We ran PBE+D3(BJ) on Al3B5N8 (P3m1, #156) (under 2 GPa pressure) and found that its average volume per atom is 9.5 Å3/atom.